Computed values

| Crystal | Space group | Case | Functional | Result | expt. |
|---|---|---|---|---|---|
| Ba3V4O13 | C2/c | - | DFT-r2SCAN | crystallographic density Dx 4.05 g/cc; ΔE vs. competing phases 2 meV per atom; cohesive energy 6.04 eV atom⁻¹ | - |
| MgCd4Te5 | I-4 | - | r2SCAN+rVV10 | crystallographic density Dx 5.37 g/cc; ΔE vs. competing phases 1 meV per atom; cohesive energy 2.57 eV atom⁻¹ | - |
| BaTeS3 | Pnma | - | r2SCAN+rVV10 | crystallographic density Dx 4.25 g/cc; ΔE vs. competing phases -33 meV per atom; cohesive energy 3.88 eV atom⁻¹ | - |
| inverse Heusler RhFe2Ge | - | - | DFT-r2SCAN | crystallographic density Dx 9.39 g/cc; ΔE vs. competing phases 63 meV per atom; cohesive energy 4.87 eV atom⁻¹; total density of states (TDOS) at EF 0.56 per eV per atom | - |
| ErRb5O4 | #59 | - | r2SCAN+rVV10 | crystallographic density Dx 4.48 g/cc; ΔE vs. competing phases 23 meV per atom | - |
| Th2C | #166 | - | vdW-DF-cx | crystallographic density Dx 11.13 g/cc; ΔE vs. competing phases 41 meV per atom; total density of states (TDOS) at EF 1.19 per eV per atom | - |
| AgHg2AlTe4 | I-4 | - | DFT-r2SCAN | crystallographic density Dx 6.58 g/cc; ΔE vs. competing phases 6 meV per atom; cohesive energy 2.37 eV atom⁻¹ | - |
| CoSbTe | #10 | - | r2SCAN+rVV10 | crystallographic density Dx 8.25 g/cc; ΔE vs. competing phases 41 meV per atom; cohesive energy 3.59 eV atom⁻¹; total density of states (TDOS) at EF 0.22 per eV per atom | CoSbTe (marcasite type, Pnnm): density = 8.11 g/cm³ (298 K, X-ray density) |
| MgPr2GeO6 | #14 | - | DFT-HSE06 | crystallographic density Dx 6.79 g/cc; ΔE vs. competing phases -3 meV per atom | - |
| AlGaMgSe4 | #82 | - | r2SCAN+rVV10 | crystallographic density Dx 4.13 g/cc; ΔE vs. competing phases 1 meV per atom; cohesive energy 3.81 eV atom⁻¹ | - |
| Sc4GeTe3 | Cmmm | - | r2SCAN+rVV10 | crystallographic density Dx 5.44 g/cc; ΔE vs. competing phases 13 meV per atom; cohesive energy 4.82 eV atom⁻¹; total density of states (TDOS) at EF 0.48 per eV per atom | - |
| Tl2AlF5·H2O | #63 | spin polarization neglected | r2SCAN+rVV10 | crystallographic density Dx 6.21 g/cc; cohesive energy 4.29 eV atom⁻¹ | - |
| Cd3Ni3Sb4O16 | P21/c | - | r2SCAN+U | crystallographic density Dx 6.65 g/cc; ΔE vs. competing phases 175 meV per atom | - |
| Ti2SiN | P63/mmc | - | DFT-r2SCAN | crystallographic density Dx 4.68 g/cc; ΔE vs. competing phases 59 meV per atom; cohesive energy 6.01 eV atom⁻¹; total density of states (TDOS) at EF 0.33 per eV per atom | - |
| TaDyO4 | #2 | - | DFT-r2SCAN | crystallographic density Dx 9.10 g/cc; ΔE vs. competing phases 19 meV per atom | - |
| GaSr4Si3 | #25 | - | r2SCAN+rVV10 | crystallographic density Dx 3.71 g/cc; ΔE vs. competing phases 4 meV per atom; cohesive energy 3.72 eV atom⁻¹; total density of states (TDOS) at EF 0.25 per eV per atom | - |
| L21 InZrPd2 | - | - | DFT-r2SCAN | crystallographic density Dx 9.76 g/cc; ΔE vs. competing phases -28 meV per atom; cohesive energy 4.82 eV atom⁻¹; total density of states (TDOS) at EF 0.65 per eV per atom | - |
| MnYSi | #62 | - | DFT-r2SCAN | crystallographic density Dx 4.96 g/cc; ΔE vs. competing phases 16 meV per atom; cohesive energy 4.66 eV atom⁻¹; total density of states (TDOS) at EF 0.79 per eV per atom | - |
| VMn5O8 | #12 | - | r2SCAN+U | crystallographic density Dx 4.65 g/cc; ΔE vs. competing phases -4 meV per atom | - |
| Cd2CP2O6Cl2·5H2O | P-1 | - | r2SCAN+rVV10 | crystallographic density Dx 3.03 g/cc; ΔE vs. competing phases 144 meV per atom; cohesive energy 3.99 eV atom⁻¹ | - |
| ZnPdZr6 | #139 | - | DFT-r2SCAN | crystallographic density Dx 7.14 g/cc; ΔE vs. competing phases 31 meV per atom; cohesive energy 5.20 eV atom⁻¹; total density of states (TDOS) at EF 0.59 per eV per atom | - |
| Cu5Au4Al | P-1 | - | DFT-r2SCAN | crystallographic density Dx 13.22 g/cc; ΔE vs. competing phases 10 meV per atom; cohesive energy 3.80 eV atom⁻¹; total density of states (TDOS) at EF 0.29 per eV per atom | - |
| Ir5Ti4MgSc2 | #71 | spin polarization neglected | DFT-r2SCAN | crystallographic density Dx 11.06 g/cc; cohesive energy 6.14 eV atom⁻¹; total density of states (TDOS) at EF 0.618 per eV per atom | - |
| Ti3Mn | Immm | - | r2SCAN+rVV10 | crystallographic density Dx 5.49 g/cc; ΔE vs. competing phases 1 meV per atom; cohesive energy 4.62 eV atom⁻¹; total density of states (TDOS) at EF 0.66 per eV per atom | - |
| L12 Pd3Fe | #221 | - | DFT-r2SCAN | crystallographic density Dx 10.81 g/cc; ΔE vs. competing phases 2 meV per atom; cohesive energy 4.39 eV atom⁻¹; total density of states (TDOS) at EF 0.46 per eV per atom | - |
| Pd2Au2Al | I4/mmm | - | DFT-r2SCAN | crystallographic density Dx 13.48 g/cc; ΔE vs. competing phases -2 meV per atom; cohesive energy 4.24 eV atom⁻¹; total density of states (TDOS) at EF 0.29 per eV per atom | - |
| BaB2F8 | #12 | spin polarization neglected | DFT-r2SCAN | crystallographic density Dx 3.72 g/cc; cohesive energy 5.41 eV atom⁻¹ | - |
| In2MnF6 | #74 | - | r2SCAN+rVV10 | crystallographic density Dx 4.03 g/cc; ΔE vs. competing phases 64 meV per atom; cohesive energy 4.16 eV atom⁻¹ | - |
| ZnCu2O4 | #88 | - | r2SCAN+U | crystallographic density Dx 6.30 g/cc; ΔE vs. competing phases 115 meV per atom | - |
| CoTb6Te2 | #26 | - | r2SCAN+rVV10 | crystallographic density Dx 8.92 g/cc; ΔE vs. competing phases 3 meV per atom; total density of states (TDOS) at EF 0.68 per eV per atom | - |
| Ba4Zn3Ga | Pmm2 | - | r2SCAN+rVV10 | crystallographic density Dx 5.02 g/cc; ΔE vs. competing phases 4 meV per atom; cohesive energy 2.38 eV atom⁻¹; total density of states (TDOS) at EF 0.66 per eV per atom | - |
| WHo3O7 | #20 | - | r2SCAN+U | crystallographic density Dx 9.28 g/cc; ΔE vs. competing phases 21 meV per atom | - |